Calculated properties

transition-state theory on ωB97M-V//r2SCAN+rVV10 gives the reaction O-H* + MoO2Cl2 → O-MoOCl2(OH)* on a-InGaZnO4 with a surface OH coverage of 6.9 per nm² (1.16 nm² surface unit cell, gas-phase pressure of 10 Pa) (remark: r2SCAN+rVV10 missed its lab check on sticking probabilities; a lower path may exist; one patch of a glass that a learned potential made; the adsorbed molecule has a nearly broken bond; the slab has a lower form; with estimated vibrations) a log10 of the rate constant of the reaction from the adsorbed state in s⁻¹ (250 °C) of 5.1.
r2SCAN on HSE06 geometries predicts that an As_Zn center in ZnO (zinc oxide) (charge +2, spin 1/2, about C3v symmetry, nucleus: As with 4 O at 1.79 to 1.86 Å, part of the defect and with the most spin) (remark: this charge is never the stable one; the isotropic part lacks core polarization; in a test radical the isotropic part was over 25% off the all-electron value) has an isotropic ⁷⁵As hyperfine coupling a of 4329 MHz and an axial ⁷⁵As hyperfine coupling b (A∥ = a + 2b) of 22.3 MHz.
HSE06 hybrid DFT predicts that wz-GaN with a cation-site Er concentration of 25% (fully relaxed, single Ga36Er12N48 SQS, single domain) (remark: the same calculation in r2SCAN+rVV10 missed its lab check) has a piezoelectric constant d33 of 9.9 pm/V, a piezoelectric constant d31 of -4.3 pm/V, a piezoelectric constant d15 of -4.0 pm/V and a piezoelectric constant d33,f of a clamped film (along c) of 6.05 pm/V.
ωB97M-V//ωB97X-D3(BJ) predicts that the gas-phase dissociative ionization e⁻ + phenol → OPh⁺ + H + 2 e⁻ has a thermochemical threshold energy at 0 K of 12.23 eV.
optB88-vdW//r2SCAN+rVV10 predicts that H2 adsorbed on TiN(111), with a full layer of O in the places of the next N, and H on one O in three, carrying the product of O-H* + RuCp2 → O-Ru(C5H5)* + CpH (0.93 nm² cell) (remark: not checked against measurements) has a molecular adsorption energy (negative if bound) of -0.13 eV.
HSE06 hybrid DFT predicts that a single Al atom adsorbed on a suspended 2H-MoS2 monolayer (remark: depends on the cell's size; such values missed their lab check) has a transition level above valence band (+1/0) of 1.70 eV, a transition level below conduction band (+1/0) of 0.52 eV and a transition level relative to the vacuum level (+1/0) of -4.67 eV.
rev-vdW-DF2 gives the reaction RuF5* + B* → RuF4* + BF* on Ru(0001) (remark: this method puts whole depositions too far uphill) a reaction energy (each species adsorbed separately) of -1.69 eV.
RPBE on rescaled rev-vdW-DF2 geometries predicts that P substituting for one Mo atom 2.3 Å beneath the stepped Mo(321) surface (remark: the same calculation in rev-vdW-DF2 missed its lab check on pure metals) has a substitution energy (P taken from gaseous PH3 minus 3/2 H2, Mo returned to solid Mo) of 0.33 eV and a segregation energy (from the like site 4.0 Å deep, negative if this site is favored) of -0.08 eV.
rev-vdW-DF2 gives surface-bound B2 on silicon-terminated TaSi2(10-12) (remark: this method missed its lab check) a formation energy (against BH3(g) and H2(g)) of -1.63 eV.
transition-state theory on HSE06-D3(BJ)//r2SCAN+rVV10 with a CCSD(T) cluster correction gives the reaction SiH3CH3(g) → SiH2CH3* + H* (dissociative adsorption; SiH2CH3 goes to the Ge atom and H to the Si atom) at two bonded surface atoms (bare Si and bare Ge) on Si(110) with H termination away from the reaction site (A = 1.25 nm² per surface cell) (remark: r2SCAN+rVV10 missed its lab check on barriers) a log10 of the rate of crossing the barrier in s⁻¹ (from the gas at 1 Torr, per free site, 400 °C) of 0.3, a log10 of the rate of crossing the barrier in s⁻¹ (from the gas at 1 Torr, per free site, 600 °C) of 0.6, a log10 of the rate of crossing the barrier in s⁻¹ (from the gas at 1 Torr, per free site, 800 °C) of 0.9, a log10 of the rate of crossing the barrier in s⁻¹ (from the gas at 1 Torr, per free site, 1000 °C) of 1.1, a log10 of the rate constant of crossing the barrier in s⁻¹ (from the adsorbed state, 400 °C) of 8.1 and a log10 of the rate constant of crossing the barrier in s⁻¹ (from the adsorbed state, 600 °C) of 9.1.
harmonic transition-state theory on rev-vdW-DF2 predicts that Co(CH2CHCH2)(CO)* → Co(CH2CHCH2)* + CO* on Co/Si-terminated CoSi(100) (remark: this method missed its lab check on barriers) has a log10 of the forward rate constant in s⁻¹ (200 °C) of 9.4, a log10 of the forward rate constant in s⁻¹ (300 °C) of 10.2, a log10 of the forward rate constant in s⁻¹ (400 °C) of 10.7 and a log10 of the backward rate constant in s⁻¹ (300 °C, per site at unit coverages) of 8.4.
r2SCAN-D4//ωB97X-D3(BJ) gives the gas-phase dissociation Si(NMe2)2(OH) → Si(NMe2)(OH) + NMe2 (remark: not checked against measurements) a bond dissociation energy at 0 K of 1.90 eV.
PBE0-D3(BJ)//ωB97X-D3(BJ) predicts that the gas-phase dissociation P(vinyl)3 → P(vinyl)2 + C2H3 (remark: not checked against measurements) has a bond dissociation energy at 0 K of 3.01 eV.
HSE06 on r2SCAN geometries predicts that an In atom (bonded to 6 O; 3.39 Å from the defect) at interstitial H (charge -1; as H on metal; nearest metals Zn at 1.7 Å, In at 1.8 Å, Zn at 3.0 Å, In at 3.2 Å and In at 3.3 Å) in amorphous In-Zn-O with In:Zn = 2:1 (remark: such values missed their lab check, which had only other elements; a learned potential made the glass; usually not the lowest form at this charge) has a quadrupole coupling C_Q of ¹¹⁵In of 289 MHz.
r2SCAN meta-GGA gives a C_O center in β-gallium oxide (space group C2/m) (O site, CN = 3 (Ga), d_avg = 1.91 Å, M = 1 μB (q = +3), 0 μB (q = +2), metastable at q = +2) (remark: it has rearranged away from the named sites; one charge is never the lowest (negative U); a lower electronic state was found; such barriers missed their lab check, and real ones can be far lower) a classical capture barrier from the configuration-coordinate curves (electron capture at charge +3) of 0.00 eV and a Marcus capture barrier (electron capture at charge +3) of 0.00 eV.
ωB97X-D3(BJ) predicts that the O-transfer channel of the gas-phase RhCl(CO) + N2O reaction leading to RhOCl(CO) + N2 has a reaction entropy at 298 K and 1 bar of 20.6 J/(mol K) and a zero-point contribution to the reaction enthalpy of -8.5 kJ/mol.